{"formula": "MFM capacitor at V = 0 (film: Pca21 Hf0.5Zr0.5O2 (001), both electrodes: Mo (110))", "case": "8 cation planes thick, ordered alloy, bcc Mo strained to fit the film, abrupt single-domain model, polarization counted from cubic fluorite, with Zr in place of all the outermost cations at its top interface, polarized toward the top interface", "xc": "r2SCAN+rVV10", "remark": "not checked against measurements", "out-of-plane polarization P_z of the film's central structure, evaluated at zero field with cubic fluorite as the reference [μC/cm²]": 59.3, "electric displacement field at the center of the film [μC/cm²]": 60.6, "out-of-plane strain ε_33 at the film's midplane (reference: bulk at the same in-plane lattice) [%]": -0.3, "average out-of-plane polar cation–anion displacement in the bulk [Å]": 0.29}
{"formula": "MFM capacitor at V = 0 (film: Pca21 Hf0.5Zr0.5O2 (001), both electrodes: W (110))", "case": "8 cation planes thick, ordered alloy, bcc W strained to fit the film, abrupt single-domain model, polarization counted from cubic fluorite, with Pt in place of the metal of the electrode's first plane at its top interface, polarized toward the top interface", "xc": "r2SCAN+rVV10", "remark": "not checked against measurements; an electrode reconstructed", "out-of-plane polarization P_z of the film's central structure, evaluated at zero field with cubic fluorite as the reference [μC/cm²]": 67.3, "electric displacement field at the center of the film [μC/cm²]": 71.0, "out-of-plane strain ε_33 at the film's midplane (reference: bulk at the same in-plane lattice) [%]": -0.8}
{"formula": "a shorted capacitor of tetragonal (P4mm) BaTiO3 (001) on SrO-ended SrRuO3(001) and under SrO-ended SrVO3(001)", "case": "17 cation planes thick, ending in TiO2, cubic perovskite SrRuO3 and cubic perovskite SrVO3 strained to fit the film, abrupt single-domain model, polarized away from the top interface, reached by spontaneous reversal from the opposite polarity", "xc": "r2SCAN+rVV10", "remark": "not checked against measurements; a band edge is near the Fermi level in r2SCAN+rVV10, so carriers may spill into the film", "out-of-plane polarisation P_⊥ (film-centre structure, zero field) [μC/cm²]": 30.5}